Computed values

AgAu7CuSn2 [Cm, monoclinic], -2.25% uniaxial deformation along [100]; PET-OMat-S (machine-learned potential); energy relative to the unstrained structure 1.016 meV/atom; uniaxial stress (tension positive) -0.727 GPa
LaAg5Se4 [C2/m, monoclinic], +1.6% biaxial strain parallel to (100), zero out-of-plane strain; MACE-MPA-0 (machine-learned potential); energy relative to the unstrained structure 3.866 meV/atom; average in-plane stress (tensile positive) 1.495 GPa